{"compound": "hexagonal TiB2", "space_group": "P6/mmm", "system": "Bi atom occupying a B lattice site, chemical potentials bounded by the elemental phases or spontaneous vacancy formation, competing compounds not considered", "method": "RPBE on r2SCAN geometries", "remark": "not checked against measurements; may not be converged with the cell's size", "defect formation energy of dissolved Bi, Ti-rich chemical potentials, bulk Bi reference [eV]": 10.43, "defect formation energy of dissolved Bi, B-rich chemical potentials, bulk Bi reference [eV]": 11.98}
{"compound": "bilayer of MoSiGeN4 (N-Si-N-Mo-N-Ge-N from the bottom) on MoSiGeN4 (N-Ge-N-Mo-N-Si-N from the bottom) in AbBcBbA BcCaCcB stacking", "system": "stacking listed bottom to top, anions in uppercase", "method": "HSE06 on r2SCAN+rVV10 geometries", "remark": "not checked against measurements", "VBM at Γ relative to the vacuum level above [eV]": -6.018, "layer-projected weight of the valence band maximum (VBM) on layer 1 from the bottom [%]": 96, "layer-projected weight of the valence band maximum (VBM) on layer 2 from the bottom [%]": 4, "CBM energy at the K point referenced to the top-surface vacuum level [eV]": -4.296, "layer-projected weight of the conduction band minimum (CBM) on layer 1 from the bottom [%]": 0.00, "layer-projected weight of the conduction band minimum (CBM) on layer 2 from the bottom [%]": 100}
{"compound": "F-bearing amorphous SiO2, rearranged", "system": "one impact of a neutral 25 eV Xe atom, θ = 0°, impact point 0.1 Å from the uppermost Si atom, impact parameter 0.89 Å to an F at +0.8 Å and 0.10 Å to an Si at −0.4 Å relative to the top, T_s = 0 K", "method": "r2SCAN molecular dynamics", "remark": "the total energy wasn't well conserved; one trajectory, not a mean; a learned potential made the glass", "end-of-run kinetic energy of the non-escaping atoms at t = 572 fs [eV]": 4.73, "final potential energy gain after 572 fs [eV]": 8.50, "final energy loss to the surrounding solid through damping after 572 fs [eV]": 12.15}
{"compound": "B-doped GaP (F-43m, 7.7×10²⁰ cm⁻³, 3.12% of Ga sites substituted)", "system": "periodically doped with neutral impurities, r2SCAN cell parameters from before doping, excluding SOC", "method": "HSE06 on r2SCAN geometries", "remark": "not checked against measurements", "v_doped/v_undoped (conduction band velocity, supercell folding corrected, at the filling level for one electron per dopant)": 0.96, "spectral weight of the unfolded conduction band at the level corresponding to one electron per dopant [%]": 87, "site-projected CB weight on B (at the filling level for 1 electron/dopant) [%]": 2.8, "host CB weight on the substitution site before doping (at E_F for one electron per dopant) [%]": 1.9}
{"compound": "LaCl3(10-10)", "system": "reaction La* + 3 Cl* + en(g) → La vacancy + LaCl3(en)(g) (en = ethylenediamine) at a top La atom (originally bonded to 8 Cl), 1.96 nm² cell", "method": "HSE06-D3(BJ)//r2SCAN+rVV10", "remark": "not checked against measurements", "ΔE_rxn per atom removed (overall reaction) [eV]": 2.98}
{"compound": "aqueous cleavage of the Si-O bond of Si(OH)2-O in the ring Si(OH)2O(SiH2O)3 (a cluster model of SiO2) by HF2⁻ with NH4⁺", "system": "explicit solvation by 3 extra waters, 1 molar etchant in preassociated form, associative channel", "method": "ωB97M-V/C-PCM//B3LYP-D4", "remark": "this method missed its lab check; the change with temperature is unreliable", "log10 of the Eyring rate constant per bond (s⁻¹) at 80 °C and 1 M preassociated etchant": 4.4}
{"compound": "reaction Rh(cod)(Cp)* → Rh(cyclo[CH2CH2CHCHCH2CHCHCH])(Cp)* + H* on Rh(211) precovered with 1.1 (Cp) per nm²", "system": "1.78 nm² cell, cod: 1,5-cyclooctadiene", "method": "harmonic transition-state theory on RPBE//rev-vdW-DF2", "remark": "an adsorbate's ring lies on the surface, and has nearly left its metal; may be too fast, as any rise to the separated fragments isn't counted; the reactant is unbound in this method, so this means little", "log10 k_fwd (s⁻¹) at 200 °C": 8.3, "log10 k_fwd (s⁻¹) at 300 °C": 9.2, "log10 k_fwd (s⁻¹) at 400 °C": 9.8}
{"compound": "metathesis reaction RuHCl3 + AlH3 → RuH2Cl2 + AlH2Cl in the gas phase", "method": "r2SCAN-D4//ωB97X-D3(BJ)", "remark": "not checked against measurements; a ground state's spin is unsure", "reaction enthalpy ΔH_r (298 K) [kJ mol⁻¹]": -159.3}
{"compound": "(2×1) O overlayer of 0.5 ML coverage on Mo(110), O in threefold hollows", "system": "one impact of a neutral 15 eV Ar atom, θ = 0°, impact point 0.1 Å from the topmost atom, O, trajectory 0.10 Å from O sitting 1.1 Å above the top and 1.65 Å from top-level Mo, T = 0 K", "method": "r2SCAN molecular dynamics", "remark": "not checked against measurements; one trajectory, not a mean", "N_broken (slab bonds, final)": 0.00}
{"compound": "non-crystalline In–Ga–Zn oxide with [In]:[Ga]:[Zn] = 2:3:1", "system": "In atom (bonded to 5 O at 2.05 to 2.24 Å), defect-free, melt-quenched sample 4", "method": "HSE06 on r2SCAN geometries", "remark": "such values missed their lab check, which had only other elements; a learned potential made the glass", "¹¹⁵In quadrupolar coupling constant C_Q [MHz]": 141}
{"compound": "non-crystalline In–Ga–Zn oxide with [In]:[Ga]:[Zn] = 1:3:6", "system": "O atom (bonded to 2 Ga and 1 Zn; 2.73 Å from the defect) at an O vacancy (charge 0; the missing O was bonded to 2 Ga and 1 Zn; nearest metals Ga at 1.5 Å, Ga at 1.6 Å, Zn at 2.4 Å, Ga at 3.3 Å and Zn at 3.5 Å)", "method": "HSE06 on r2SCAN geometries", "remark": "such values missed their lab check; a learned potential made the glass", "¹⁷O quadrupolar coupling constant C_Q [MHz]": 4.91}
{"compound": "amorphous indium zinc oxide with an atomic In:Zn ratio of 1:1", "system": "O atom (neighbours In at 2.09 Å (which has 5 O), Zn at 2.11 Å (5 O), In at 2.12 Å (5 O), In at 2.19 Å (6 O)), pristine structure from quench run 6, 1 eV line broadening, absolute energy scale set by the measured peak of ZnO", "method": "r2SCAN with a full core hole", "remark": "not checked against measurements; a learned potential made the glass", "maximum cross-section σ_max of the 1st of 2 O K-edge absorption peaks [Mb]": 1.09, "O K-edge absorption cross section at the 2nd of 2 peaks [Mb]": 0.66}
{"compound": "CH3_ad on the NiAl(110) facet terminated by both Al and Ni and already bearing CH2CHCH2 at a surface density of 3.2 nm⁻²", "system": "periodic surface cell of 0.94 square nanometres", "method": "rev-vdW-DF2", "net adsorbate charge (Bader partitioning of the electron density) [e]": -0.59, "change in work function due to adsorption [eV]": -0.14, "highest unscaled harmonic adsorbate frequency ω_max [cm^-1]": 2927}
{"compound": "rutile TiO2", "system": "Co atom occupying a Ti lattice site, charge +2, spin 3/2, about Cs symmetry, nucleus: O with 3 Ti at 1.94 to 1.97 Å, 3.31 Å from the atom with the most spin, mean of 2 alike", "method": "HSE", "remark": "a lower, rearranged state exists", "¹⁷O HFC principal value A_ii (lowest in magnitude) [MHz]": 0.01, "principal component of A(¹⁷O) with the second-largest magnitude [MHz]": 0.13, "largest-magnitude principal value of the ¹⁷O hyperfine tensor [MHz]": -3.50, "core-polarisation term of the isotropic ¹⁷O HFCC [MHz]": 0.89}
{"compound": "ZrSiO4", "space_group": "I41/amd", "system": "P on Si's site next to interstitial H, in its lowest form at each charge", "method": "HSE", "remark": "the pair may not be bound; not checked against measurements", "relaxation volume in charge state +2 with the Fermi level at the valence band maximum [Å3]": 1.3, "charge-state +2 relaxation volume, Fermi level pinned to the conduction band edge [Å3]": 10.1, "strain derivative of the defect formation energy, dE_f/dε, for biaxial tension in the (001) plane, q = +2, E_F at the VBM [meV/%]": -55, "dE_f/dε for uniaxial stress ∥ [100] (ε > 0 in tension, q = +2, E_F = E_VBM, min. over orientations) [meV/%]": -57, "maximum strain derivative of the defect formation energy over orientations, uniaxial tension along [100], charge state +2, Fermi level at the VBM [meV/%]": 5}
{"compound": "reaction 3/2 [Cu(Me-amd)]2(g) + 3 [Al(CH3)2Cl]2(g) → Cu3Al(s) + 3 Al(Me-amd)Cl2(g) + 2 Al(CH3)3(g) + 6 CH3(g)", "system": "Me-amd: N,N'-dimethylacetamidinate", "method": "CCSD(T) with measured sublimation enthalpies and rev-vdW-DF2's formation energy of the solid", "Δ_rH(298 K) [eV]": 8.59}
{"compound": "V_O in amorphous In-Ga-O (In:Ga = 1:1 at. ratio)", "system": "O site with 3 In + 1 Ga neighbours, averaged over 5 sites, E_F = CBM, ½O2 reference", "method": "HSE", "remark": "a learned potential made the glass; not checked against measurements", "formation energy at charge +2 [eV]": 3.16}
{"compound": "Ge-N bond-breaking reaction in wet etching of an oxidized germanium nitride surface (modeled as the cluster GeF3-NH2) by aqueous HF2⁻", "system": "3 additional explicit water molecules, 1 M etchant, associative mechanism", "method": "r2SCAN-D4/SMD//B3LYP-D4", "remark": "this method missed its lab check; the change with temperature is unreliable; another path, with a much lower barrier, may be taken instead", "log10 of the Eyring rate constant per bond (s⁻¹) at 80 °C and 1 M etchant": 2.7}
{"compound": "OH/H-terminated Ge(100)-(2×1) (one of each per dimer, all OH on the same side of the dimer row)", "system": "surface O atom (bonded to Ge, and to In of the adsorbate; level with the adsorbate-free surface's top heavy atom) beside the adsorbed product of the step O-H* + InMe3 → O-InMe2* + CH4, surface coverage 0.78 nm⁻²", "method": "PBEsol ΔSCF on r2SCAN+rVV10 geometries", "remark": "its lab check passed, but had no case like this; the product may have lower forms", "BE(O 1s) relative to E_vac of the surface prior to adsorption (single-line experimental calibration) [eV]": 534.05}
{"compound": "Re cluster of 4 atoms on the hydroxylated α-Al2O3(0001) surface, with 15.3 bridging OH per nm²", "system": "lowest-energy geometry found, no chemical reaction with the support", "method": "GGA-PBEsol", "remark": "the same calculation in r2SCAN+rVV10 missed its lab check; may include a change of the surface itself", "binding energy of one atom to the rest of the adsorbed cluster, relative to an isolated adatom (positive if bound) [eV]": 5.61}
{"compound": "trigonal V2N", "space_group": "P-31m", "system": "Ir solute, chemical potentials bounded by the elemental phases or spontaneous vacancy formation, competing compounds not considered", "method": "optB86b-vdW on r2SCAN geometries", "remark": "the same calculation in r2SCAN missed its lab check", "equilibrium E_a for V-vacancy-assisted diffusion from the ground-state site, V-rich [eV]": 5.02, "equilibrium activation energy for diffusion by the V vacancy mechanism, relative to its most stable site (N-rich limit) [eV]": 3.37}
{"compound": "m-HfO2", "system": "Sc–Cu complex (Sc_{Hf}–Cu_{i}), charge +1, spin 1/2, about C1 symmetry, nucleus: Sc with 7 O at 2.05 to 2.33 Å and 1 Cu at 2.51 Å, part of the defect, 2.51 Å from the atom with the most spin", "method": "PBEsol on HSE06 geometries", "remark": "transition-metal guests' couplings missed their lab check", "isotropic ⁴⁵Sc hyperfine coupling constant A_iso [MHz]": -4.36, "(A_∥ − a_iso)/2 for the ⁴⁵Sc nucleus [MHz]": 0.32}
{"compound": "non-crystalline In–Ga–Zn oxide with [In]:[Ga]:[Zn] = 3:1:1", "system": "O atom (bonded to 2 In and 2 Zn at 1.93 to 2.16 Å), defect-free, melt-quenched sample 8", "method": "r²SCAN", "remark": "such values missed their lab check; a learned potential made the glass", "¹⁷O quadrupolar coupling constant C_Q [MHz]": 2.26, "quadrupolar asymmetry parameter η_Q": 0.82}
{"compound": "cubic BAs", "space_group": "F-43m", "system": "Ar in an interstitial position, in the lowest-lying minimum on its diffusion path", "method": "GGA-PBEsol", "remark": "not checked against measurements", "Ω_rel at q = 0 [Å3]": 25.0}